Computed values

1. GeSi2(11-20) slab in P-3m1, 7.8-Å-thick slab passivated with hydrogen: HSE06@PBE valence band maximum below the vacuum level 5.03 eV
2. Au2O3(010) slab in Fdd2, slab thickness = 6.4 Å: PBE valence band maximum below the vacuum level 6.48 eV
3. SiC(10-10) slab in P6_3/mmc, slab thickness = 5.0 Å: PBEsol valence band maximum below the vacuum level 5.86 eV [experiment: SiC (cubic, F-43m): ionisation energy 7 eV (photoemission threshold)]
4. KI, thin film exposing the (001) face, ≈10-Å-thick layer: PBEsol valence band maximum below the vacuum level 5.71 eV